Simulation summary

With r2SCAN+D3(BJ)-ATM, we obtain for Na2AlGaSe4 [I-42m] a lowest zone-centre optic mode frequency (negative when imaginary) of 74.00 cm-1, an average ε_∞ of 5.471, an orientationally averaged refractive index in the long-wavelength limit of 2.339 and a birefringence Δn (n_e − n_o) of 0.265.
With HSE06, we obtain for VGaF6 [R-3] (+0.75% isotropic strain within the (0001) plane) a largest atomic spin magnetic moment of 1.667 Bohr magnetons.
Calculations on NbCuAg [P63/mmc] with r²SCAN yield a lowest zone-centre optic mode frequency (negative when imaginary) of 83.87 cm-1.
With HSE06, we obtain for NbCoGa2 [P4/mmm] (same cell size and shape as VCoGa2) a calculated E_gap of 0.00 eV.